Calculated properties

formula  space group  method  remark  result
Pd6Ba2SbAs  R-3m  r2SCAN  -  Ba 5d partial density of states at the Fermi level per eV per Ba atom 0.35; Pd 4d partial density of states at the Fermi level per eV per Pd atom 0.37; Sb 5s partial density of states at the Fermi level per eV per Sb atom 0.033; Sb 5p partial density of states at the Fermi level per eV per Sb atom 0.99; As 4s partial density of states at the Fermi level per eV per As atom 0.059; As 4p partial density of states at the Fermi level per eV per As atom 0.39
SrMg2ZnGa  I4mm  r2SCAN  -  minimum Zn–Ga interatomic distance 2.51 Å; minimum Mg–Ga interatomic distance 2.80 Å; minimum Sr–Ga interatomic distance 3.44 Å
C3H2AgN3O2  P2_1/c  r²SCAN+rVV10  -  effective mass m_n* for electrons 18° away from the c axis 2.2 m0; effective mass of electrons along the crystallographic b axis 4.2 m0; m_n* at 18° to the bc-plane normal 6.3 m0
Zn3MnS4  P3m1  r²SCAN shifted to the HSE06 gap  -  refractive index at 589 nm (E ⊥ c) 2.39; index of refraction along c at a wavelength of 589 nm 2.38
Pb3P2S8  P2_13  r²SCAN+rVV10  -  C11 38.4 GPa; C12 18.9 GPa; C44 15.8 GPa
Al2In3La2  C2/m  r2SCAN  -  C44 39.1 GPa; C55 30.2 GPa; C66 52.4 GPa; C15 -4.1 GPa; C25 -9.4 GPa; C35 -0.6 GPa
ScKP2O7  P2_1/c  r2SCAN  -  C11 59.9 GPa; C12 22.8 GPa; C13 20.6 GPa; C22 104 GPa; C23 21.4 GPa; C33 124 GPa
AlTi2B6  P6/mmm  r2SCAN  -  E_form -0.73 eV per atom
CuTi2Zr  P4/mmm  r2SCAN  metallic, and in good metals electrons carry most of the heat  Wiedemann–Franz electronic thermal conductivity at 300 K 10 W/mK; B/G 2.40; longitudinal acoustic velocity 5.47 km s⁻¹; shear-wave speed c_s 2.83 km s⁻¹; Debye velocity 3.17 km s⁻¹; Debye temperature (Θ_D) 366 K; lower limit of lattice thermal conductivity 0.93 W/mK
MnCaNaBr6  P312  r²SCAN+U+rVV10  -  maximum ρλ over the transport axes 79.4 ×10⁻¹⁶ Ω m²; current spin polarization 100 %
SrPt2ZnAl  I-4m2  r2SCAN  -  bulk modulus 100 GPa
RhBaAsO6  P312  r2SCAN  -  m_e* in the ab plane 14 m0; conduction-band effective mass along c 6.0 m0
Pt4Rh3Ru  C2/m  r2SCAN  -  4d orbital population per Ru atom (occupied states) 7.1; occupied Ru 4d band center relative to the Fermi level -2.88 eV; 4d orbital population per Rh atom (occupied states) 8.2; occupied Rh 4d band center relative to the Fermi level -2.82 eV; 5d orbital population per Pt atom (occupied states) 8.8; occupied Pt 5d band center relative to the Fermi level -3.95 eV
CuBiS2  R-3m  r²SCAN+rVV10  -  hole eff. mass (ab plane) 1.6 m0; m_h* (∥ c) 0.48 m0
CrGa2Te4  P-3m1  r²SCAN+rVV10  -  4s orbital population per Ga atom (occupied states) 1.2; occupied Ga 4s band center relative to the Fermi level -7.87 eV; 4p orbital population per Ga atom (occupied states) 1.8; 3d orbital population per Cr atom (occupied states) 4.9; occupied Cr 3d band center relative to the Fermi level -2.44 eV; 5s orbital population per Te atom (occupied states) 1.7
Ta2Nb4In3C3  C2/c  r2SCAN  -  DOS at E_F 0.42 per eV per atom
SrCoN3  Cmcm  r2SCAN  -  V_zz(Sr) 3.90 ×10²¹ V/m²; (V_xx − V_yy)/V_zz at the Sr site 0.43; magnitude of the Sr quadrupole coupling constant 28.8 MHz; highest ν_NQR(Sr) 4.72 MHz; V_zz(Co) -1.89 ×10²¹ V/m²; (V_xx − V_yy)/V_zz at the Co site 0.01
VTiBa2O6  I4/mmm  r²SCAN+U  -  volume per atom 12.6 A^3/atom
Y2NiGa  P4/mmm  r2SCAN  -  minimum Y–Ni interatomic distance 2.94 Å; minimum Y–Ga interatomic distance 3.09 Å
N2H4·H2O  P3121  r²SCAN+rVV10  -  V_zz(O) -10.9 ×10²¹ V/m²; (V_xx − V_yy)/V_zz at the O site 0.88; magnitude of the O quadrupole coupling constant 6.72 MHz; highest ν_NQR(O) 1.81 MHz; V_zz(N) -10.2 ×10²¹ V/m²; (V_xx − V_yy)/V_zz at the N site 0.83
Ti2FeRh2CuAl2  P-4m2  r2SCAN  -  average QTAIM atomic volume of Ti 9.3 Å^3; average QTAIM atomic volume of Fe 15.2 Å^3; average QTAIM atomic volume of Rh 22.6 Å^3; average QTAIM atomic volume of Cu 15.2 Å^3; average QTAIM atomic volume of Al 7.1 Å^3
Sr3H5Br  Cmcm  r2SCAN  -  1s orbital population per H atom (occupied states) 1.7; occupied H 1s band center relative to the valence band maximum -1.87 eV; 4p orbital population per Br atom (occupied states) 5.8; occupied Br 4p band center relative to the valence band maximum -3.70 eV
RhLaGe  P2_1/c  r2SCAN  -  color coordinate L* 77; a* coordinate in CIELAB color space 2; b* value 6; colour coordinate C* (CIELAB) 6
MnLi4Br6F  F-43m  r²SCAN+U+rVV10  -  average QTAIM atomic volume of Li 3.7 Å^3; average QTAIM atomic volume of Mn 10.8 Å^3; average QTAIM atomic volume of Br 39.2 Å^3; average QTAIM atomic volume of F 19.8 Å^3
Ga6HfSc5  Immm  r2SCAN  -  color coordinate L* 81; a* coordinate in CIELAB color space 1; b* value 2; colour coordinate C* (CIELAB) 2
Mo2WTa3  P4/mmm  r2SCAN  -  average Bader charge of Ta 0.61 e; average Bader charge of W -0.73 e; average Bader charge of Mo -0.55 e
InTiCo2  Fm-3m  r2SCAN  -  C11 242 GPa; C12 103 GPa; C44 107 GPa
Rb2PdF6  P63mc  r2SCAN  -  electron effective mass 9.00 m0
Zr3Si2  P4/mbm  r2SCAN  -  color coordinate L* 75; a* coordinate in CIELAB color space 0.00; b* value 5; colour coordinate C* (CIELAB) 5
AgRhSc6  I4/mmm  r2SCAN  -  minimum Sc–Ag interatomic distance 2.86 Å; minimum Sc–Rh interatomic distance 2.86 Å; d_NN(Sc–Sc) 3.21 Å
V2TlCl8  C2/m  r²SCAN+U+rVV10  -  logarithmic volume derivative of the magnetic moment -0.02; bulk modulus B 13.3 GPa
PaTl3Sb3S8  R-3m  r²SCAN+rVV10  -  S 3p partial density of states at the Fermi level per eV per S atom 0.003